Calculated properties

Task: estimate the r2SCAN, Reuss's bound at 300 K result for ordered Ge0.5Si0.5O2 (No. 82).
Answer: Reuss bulk modulus at 300 K by r2SCAN 26.4 GPa

Q: What does r2SCAN+rVV10 give for In2Ir2Sr (No. 139)?
A: The net magnetic moment is 0.00 μB per atom.

Task: estimate the HSE06 result for FNbO4Zr (No. 51).
Answer: calculated least direct gap 3.57 eV, density 4.88 g/cm³ and energy above competing phases 91 meV/atom

Q: What does r²SCAN give for the (11-22) surface of Au4PdSr (No. 187)?
A: The surface energy is 1.05 J/m².

Task: estimate the r2SCAN, with independent particles result for Sc2Os5B4 (Pbam).
Answer: film's extinction coefficient k at 365 nm 3.00 and film's refractive index n at 365 nm 4.19

Q: What does r²SCAN give for Nd2CoS (R-3m)?
A: The density is 6.47 g/cm³, the energy above competing phases is 222 meV/atom and the states at Fermi level is 0.45 per eV per atom.

Task: estimate the r²SCAN result for C2La9Pb3 (No. 164).
Answer: density 7.53 g/cm³, energy above competing phases 0 meV/atom, cohesive energy 4.78 eV/atom and states at Fermi level 0.77 per eV per atom

Q: What does r²SCAN give for smithsonite (CO3Zn) (No. 167)?
A: The density is 4.46 g/cm³, the energy above competing phases is -100 meV/atom and the cohesive energy is 5.10 eV/atom.
Experiment gives it a density of 4.4343 g/cm³ (smithsonite, 299 K, X-ray).